Calculated properties

crystal  symmetry  system  functional  density of states N(E) averaged over approximately EF ± 0.2 eV [states/eV per atom]  mean magnitude of the group velocity on the Fermi surface [10⁵ m/s]  E_strained − E_unstrained [meV atom⁻¹]  uniaxial stress (tension positive) [GPa]
4H-Ag  P63/mmc, hexagonal  +2.4% uniaxial strain parallel to [11-20]  r2SCAN+D3(BJ)  0.262  14.20  3.135  2.185